Computed values

Formula  System  Theory  Remark  Result
thermally driven Mo ALD on Mo(321) with a dose of Mo(N(CH3)2)4 followed by a dose of H2O  doses: 10 Pa for 2 s then 100 Pa for 10 s, with 5 s purges  a mean-field microkinetic model on r²SCAN+rVV10//rev-vdW-DF2 (worse than guessing on published processes)  this model missed its lab check; every site acts as a step edge in the model; the model has no sink for the precursor's carbon, so any that stays limits growth; saturation is unsure, as dense layers rebuild the surface; self-limited growth  net areal density of Mo atoms added per cycle at 400 °C 1.3 atoms/nm²
amorphous phase of InGaZnO4 (270 K/ps quench)  H atom (of a hydroxyl; nearest O at 0.978 and 2.33 Å; its O has Ga at 1.97 Å (which has 5 O), In at 2.22 Å (6 O), In at 2.48 Å (6 O)) at an O vacancy holding two H (charge +2; as one H on metal and a hydroxyl; the missing O was bonded to 2 In and 2 Zn; nearest metals Zn at 1.7 Å, Zn at 1.9 Å, In at 2.9 Å, In at 3.4 Å and Ga at 3.5 Å)  LAK on r²SCAN geometries  such values missed their lab check, which had only other elements; a learned potential made the glass; includes a lasting rearrangement of the glass  nuclear quadrupole coupling constant C_Q of ²H 0.262 MHz; η (EFG) 0.03